Simulation summary

Calculations on electrons in Ba5Se4S (space group Immm) with HSE06 with spin–orbit coupling yield a Seebeck coefficient α for a doping density of 1e+18/cm³ at 600 K of -584 uV/K, a Seebeck coefficient α for a doping density of 1e+19/cm³ at 600 K of -387 uV/K, a Seebeck coefficient α for a doping density of 1e+20/cm³ at 600 K of -198 uV/K and a Seebeck coefficient α for a doping density of 1e+21/cm³ at 600 K of -62 uV/K. With HSE06 with spin–orbit coupling, we obtain for conduction-band electrons in Ca₂Mg₂CuP₃ (space group P6₃/mmc, #194) a Seebeck coefficient α for a doping density of 1e+18/cm³ at 600 K of -582 uV/K, a Seebeck coefficient α for a doping density of 1e+19/cm³ at 600 K of -385 uV/K, a Seebeck coefficient α for a doping density of 1e+20/cm³ at 600 K of -196 uV/K and a Seebeck coefficient α for a doping density of 1e+21/cm³ at 600 K of -69 uV/K. With HSE06 with spin–orbit coupling, we obtain for holes in K2BaMo2O8 (space group R-3m) (remark: The holes are so heavy that they may hop rather than move in bands, which the calculation assumes) a Seebeck coefficient α for a doping density of 1e+18/cm³ at 600 K of 810 uV/K, a Seebeck coefficient α for a doping density of 1e+19/cm³ at 600 K of 612 uV/K, a Seebeck coefficient α for a doping density of 1e+20/cm³ at 600 K of 414 uV/K and a Seebeck coefficient α for a doping density of 1e+21/cm³ at 600 K of 223 uV/K. Calculations on holes in K2SO3 (space group P-3m1) with HSE06 with spin–orbit coupling (remark: The holes are so heavy that they may hop rather than move in bands, which the calculation assumes) yield a Seebeck coefficient α for a doping density of 1e+18/cm³ at 600 K of 818 uV/K, a Seebeck coefficient α for a doping density of 1e+19/cm³ at 600 K of 620 uV/K, a Seebeck coefficient α for a doping density of 1e+20/cm³ at 600 K of 422 uV/K and a Seebeck coefficient α for a doping density of 1e+21/cm³ at 600 K of 227 uV/K. Calculations on holes in LaMoN3 (space group C2/c) with r2SCAN with spin–orbit coupling yield a Seebeck coefficient α for a doping density of 1e+18/cm³ at 600 K of 798 uV/K, a Seebeck coefficient α for a doping density of 1e+19/cm³ at 600 K of 599 uV/K, a Seebeck coefficient α for a doping density of 1e+20/cm³ at 600 K of 402 uV/K and a Seebeck coefficient α for a doping density of 1e+21/cm³ at 600 K of 209 uV/K. Calculations on conduction-band electrons in ZnMo₂O₇ (space group P2₁, #4) with r2SCAN with spin–orbit coupling yield a Seebeck coefficient α for a doping density of 1e+18/cm³ at 600 K of -791 uV/K, a Seebeck coefficient α for a doping density of 1e+19/cm³ at 600 K of -592 uV/K, a Seebeck coefficient α for a doping density of 1e+20/cm³ at 600 K of -394 uV/K and a Seebeck coefficient α for a doping density of 1e+21/cm³ at 600 K of -195 uV/K. With r2SCAN with spin–orbit coupling, we obtain for holes in the valence band of BaAg₂GeTe₃S (space group P1, #1) (remark: The undoped crystal's own electrons and holes change the coefficient by 10 μV/K or more up to 10¹⁹ per cm³ at 600 K and up to 10¹⁹ at 900 K, and the second set's often at heavier doping and lower temperature too. Those values, of which some even have their sign reversed, hang on the gap, and on giving electrons and holes the same relaxation time. r2SCAN usually makes a gap too narrow. HSE06 gives these bands a gap of 0.65 eV) a Seebeck coefficient α for a doping density of 1e+18/cm³ at 600 K of 46 uV/K, a Seebeck coefficient α for a doping density of 1e+19/cm³ at 600 K of 270 uV/K, a Seebeck coefficient α for a doping density of 1e+20/cm³ at 600 K of 143 uV/K and a Seebeck coefficient α for a doping density of 1e+21/cm³ at 600 K of 50 uV/K. With r2SCAN with spin–orbit coupling, we obtain for holes in the valence band of NaLi₃(NH₂)₄ (space group I4̄, #82) (remark: The holes are so heavy that they may hop rather than move in bands, which the calculation assumes) a Seebeck coefficient α for a doping density of 1e+18/cm³ at 600 K of 866 uV/K, a Seebeck coefficient α for a doping density of 1e+19/cm³ at 600 K of 667 uV/K, a Seebeck coefficient α for a doping density of 1e+20/cm³ at 600 K of 469 uV/K and a Seebeck coefficient α for a doping density of 1e+21/cm³ at 600 K of 269 uV/K. With HSE06 with spin–orbit coupling, we obtain for holes in the valence band of Ca₂Ga₂Se₂S₃ (space group P3̄m1, #164) a Seebeck coefficient α for a doping density of 1e+18/cm³ at 600 K of 623 uV/K, a Seebeck coefficient α for a doping density of 1e+19/cm³ at 600 K of 426 uV/K, a Seebeck coefficient α for a doping density of 1e+20/cm³ at 600 K of 236 uV/K and a Seebeck coefficient α for a doping density of 1e+21/cm³ at 600 K of 68 uV/K. With HSE06 with spin–orbit coupling, we obtain for holes in the valence band of Ba₅TeSe₄ (space group Immm, #71) a Seebeck coefficient α for a doping density of 1e+18/cm³ at 600 K of 619 uV/K, a Seebeck coefficient α for a doping density of 1e+19/cm³ at 600 K of 423 uV/K, a Seebeck coefficient α for a doping density of 1e+20/cm³ at 600 K of 239 uV/K and a Seebeck coefficient α for a doping density of 1e+21/cm³ at 600 K of 93 uV/K. Calculations on holes in the valence band of ZnGaAlTeSe₃ (space group P1, #1) with r2SCAN with spin–orbit coupling yield a Seebeck coefficient α for a doping density of 1e+18/cm³ at 600 K of 604 uV/K, a Seebeck coefficient α for a doping density of 1e+19/cm³ at 600 K of 408 uV/K, a Seebeck coefficient α for a doping density of 1e+20/cm³ at 600 K of 231 uV/K and a Seebeck coefficient α for a doping density of 1e+21/cm³ at 600 K of 106 uV/K. With HSE06 with spin–orbit coupling, we obtain for conduction-band electrons in olivine magnesium orthogermanate a Seebeck coefficient α for a doping density of 1e+18/cm³ at 600 K of -463 uV/K, a Seebeck coefficient α for a doping density of 1e+19/cm³ at 600 K of -269 uV/K and a Seebeck coefficient α for a doping density of 1e+20/cm³ at 600 K of -105 uV/K. With r2SCAN with spin–orbit coupling, we obtain for electrons in SnAs4Se7 (space group P-3m1) (remark: The undoped crystal's own electrons and holes change the coefficient by 10 μV/K or more up to 10¹⁹ per cm³ at 600 K and up to 10¹⁹ at 900 K, and the second set's often at heavier doping and lower temperature too. Those values hang on the gap, and on giving electrons and holes the same relaxation time. r2SCAN usually makes a gap too narrow. HSE06 gives these bands a gap of 0.42 eV) a Seebeck coefficient α for a doping density of 1e+18/cm³ at 600 K of -121 uV/K, a Seebeck coefficient α for a doping density of 1e+19/cm³ at 600 K of -193 uV/K, a Seebeck coefficient α for a doping density of 1e+20/cm³ at 600 K of -105 uV/K and a Seebeck coefficient α for a doping density of 1e+21/cm³ at 600 K of -102 uV/K. Calculations on conduction-band electrons in cadmium polonide (space group F4̄3m, #216) with HSE06 with spin–orbit coupling yield a Seebeck coefficient α for a doping density of 1e+18/cm³ at 600 K of -63 uV/K and a Seebeck coefficient α for a doping density of 1e+19/cm³ at 600 K of -91 uV/K. Calculations on holes in the valence band of BaHfN₂ (space group P4/nmm, #129) with r2SCAN with spin–orbit coupling yield a Seebeck coefficient α for a doping density of 1e+18/cm³ at 600 K of 696 uV/K, a Seebeck coefficient α for a doping density of 1e+19/cm³ at 600 K of 499 uV/K, a Seebeck coefficient α for a doping density of 1e+20/cm³ at 600 K of 309 uV/K and a Seebeck coefficient α for a doping density of 1e+21/cm³ at 600 K of 144 uV/K. With HSE06 with spin–orbit coupling, we obtain for conduction-band electrons in hexagonal lithium peroxide (space group P6₃/mmc, #194) a Seebeck coefficient α for a doping density of 1e+18/cm³ at 600 K of -624 uV/K, a Seebeck coefficient α for a doping density of 1e+19/cm³ at 600 K of -426 uV/K, a Seebeck coefficient α for a doping density of 1e+20/cm³ at 600 K of -234 uV/K and a Seebeck coefficient α for a doping density of 1e+21/cm³ at 600 K of -84 uV/K. With HSE06 with spin–orbit coupling, we obtain for conduction-band electrons in CdPtF₆ (space group R3̄, #148) a Seebeck coefficient α for a doping density of 1e+18/cm³ at 600 K of -771 uV/K, a Seebeck coefficient α for a doping density of 1e+19/cm³ at 600 K of -573 uV/K, a Seebeck coefficient α for a doping density of 1e+20/cm³ at 600 K of -375 uV/K and a Seebeck coefficient α for a doping density of 1e+21/cm³ at 600 K of -183 uV/K. With r2SCAN with spin–orbit coupling, we obtain for conduction-band electrons in SrSb₂F₁₂ (space group P1̄, #2) a Seebeck coefficient α for a doping density of 1e+18/cm³ at 600 K of -550 uV/K, a Seebeck coefficient α for a doping density of 1e+19/cm³ at 600 K of -353 uV/K, a Seebeck coefficient α for a doping density of 1e+20/cm³ at 600 K of -169 uV/K and a Seebeck coefficient α for a doping density of 1e+21/cm³ at 600 K of -43 uV/K. Calculations on conduction-band electrons in lutetium niobate (space group P2/c, #13) with HSE06 with spin–orbit coupling yield a Seebeck coefficient α for a doping density of 1e+18/cm³ at 600 K of -764 uV/K, a Seebeck coefficient α for a doping density of 1e+19/cm³ at 600 K of -566 uV/K, a Seebeck coefficient α for a doping density of 1e+20/cm³ at 600 K of -368 uV/K and a Seebeck coefficient α for a doping density of 1e+21/cm³ at 600 K of -179 uV/K. With r2SCAN with spin–orbit coupling, we obtain for conduction-band electrons in scandium tantalate (space group Pnc2, #30) a Seebeck coefficient α for a doping density of 1e+18/cm³ at 600 K of -690 uV/K, a Seebeck coefficient α for a doping density of 1e+19/cm³ at 600 K of -492 uV/K, a Seebeck coefficient α for a doping density of 1e+20/cm³ at 600 K of -299 uV/K and a Seebeck coefficient α for a doping density of 1e+21/cm³ at 600 K of -139 uV/K. With HSE06 with spin–orbit coupling, we obtain for holes in the valence band of germanium ditelluride (space group I4̄2d, #122) a Seebeck coefficient α for a doping density of 1e+18/cm³ at 600 K of 492 uV/K, a Seebeck coefficient α for a doping density of 1e+19/cm³ at 600 K of 312 uV/K, a Seebeck coefficient α for a doping density of 1e+20/cm³ at 600 K of 160 uV/K and a Seebeck coefficient α for a doping density of 1e+21/cm³ at 600 K of 73 uV/K. Calculations on holes in the valence band of WMo₂Se₂S₄ (space group P3m1, #156) with HSE06 with spin–orbit coupling yield a Seebeck coefficient α for a doping density of 1e+18/cm³ at 600 K of 593 uV/K, a Seebeck coefficient α for a doping density of 1e+19/cm³ at 600 K of 396 uV/K, a Seebeck coefficient α for a doping density of 1e+20/cm³ at 600 K of 206 uV/K and a Seebeck coefficient α for a doping density of 1e+21/cm³ at 600 K of 79 uV/K. Calculations on electrons in Sc2O2S (space group P-3m1) with HSE06 with spin–orbit coupling yield a Seebeck coefficient α for a doping density of 1e+18/cm³ at 600 K of -608 uV/K, a Seebeck coefficient α for a doping density of 1e+19/cm³ at 600 K of -411 uV/K, a Seebeck coefficient α for a doping density of 1e+20/cm³ at 600 K of -220 uV/K and a Seebeck coefficient α for a doping density of 1e+21/cm³ at 600 K of -74 uV/K. With r2SCAN with spin–orbit coupling, we obtain for holes in Na3BS3 (space group C2/c) a Seebeck coefficient α for a doping density of 1e+18/cm³ at 600 K of 788 uV/K, a Seebeck coefficient α for a doping density of 1e+19/cm³ at 600 K of 590 uV/K, a Seebeck coefficient α for a doping density of 1e+20/cm³ at 600 K of 392 uV/K and a Seebeck coefficient α for a doping density of 1e+21/cm³ at 600 K of 196 uV/K.